{"formula": "(0 0 1)-oriented monoclinic KNO2 surface", "sg": "#14", "case": "slab thickness = 16.8 Å", "xc": "PBEsol", "computed smallest direct gap [eV]": 2.553}
{"formula": "orthorhombic GaB2P3", "sg": "#44", "xc": "HSE06", "computed smallest direct gap [eV]": 1.464, "hole mass (harmonic mean over directions) [m_e]": 0.282}
{"formula": "(1 1 0)-oriented monoclinic tin selenide Sn3Se4 surface", "sg": "#12", "case": "slab thickness = 3.8 Å", "xc": "HSE06", "computed smallest direct gap [eV]": 1.192}
{"formula": "monoclinic In2Bi2Sb2Te9", "sg": "#12", "case": "2D form, 2 ML", "xc": "r2SCAN+D3(BJ)", "computed smallest direct gap [eV]": 0.601}
{"formula": "rhombohedral cadmium mercury sulfide CdHgS2", "sg": "#166", "xc": "PBEsol+D3(BJ)", "computed smallest direct gap [eV]": 0.744}
{"formula": "trigonal RhTeBr", "sg": "#156", "case": "2D form, 1-layer-thick film", "xc": "LDA", "computed smallest direct gap [eV]": 1.554}
{"formula": "rhombohedral Li2SeI6", "sg": "#148", "case": "2D form, 2 ML", "xc": "HSE06+D3", "computed smallest direct gap [eV]": 2.576}
{"formula": "(1 1 0)-oriented monoclinic beryllium thallium chloride BeTlCl3 surface", "sg": "#12", "case": "slab thickness = 13.5 Å", "xc": "HSEsol", "computed smallest direct gap [eV]": 5.401}